{"formula": "CdAg2SiTe4", "sg": "#82", "xc": "the study of doping limits (r²SCAN, against HSE06's band edges)", "p-type Fermi-level pinning energy above the valence-band maximum [eV]": 0.16, "n-type doping limit below the CBM [eV]": 0.728}
{"formula": "SrCu2GeS4", "sg": "P3221", "case": "(01-11) surface", "xc": "r2SCAN", "remark": "may be polar", "surface energy [J m-2]": 0.6}
{"formula": "HfGe", "sg": "#62", "case": "P_i defect", "xc": "r2SCAN", "binding energy (BE) of one additional P atom [eV]": -2.86, "ΔV on adding one P atom [Å^3]": 23.0, "net spin moment change of the simulation cell after inserting one phosphorus atom [Bohr magnetons]": 0.00}
{"formula": "Sr3CoC3N3", "sg": "#176", "xc": "r²SCAN+rVV10", "magnetic moment per atom [μB per atom]": 0.0}
{"formula": "Tl4Pt4K3", "sg": "#217", "xc": "r²SCAN+rVV10", "D_calc [g/cm^3]": 9.80, "signed distance to the hull of all other phases (positive above) [meV atom⁻¹]": 4, "atomisation energy per atom [eV per atom]": 3.56, "D(E_F) [per eV per atom]": 0.39}
{"formula": "Ba5P4", "sg": "Cmce", "xc": "r²SCAN+rVV10", "bulk modulus B [GPa]": 39}
{"formula": "(100)-oriented AlSc3B surface", "sg": "#221", "xc": "r2SCAN", "surface energy [J m-2]": 1.2}
{"formula": "TaTi4Ge3", "sg": "#162", "xc": "r2SCAN", "cell volume per atom [Å3/atom]": 16}